We ran r²SCAN+U on Cs3Mo2O24S6V (No. 2) and found that its ρ is 3.61 g/cm^3 and its decomposition energy ΔEd (compound minus competing phases) is 0 meV/atom.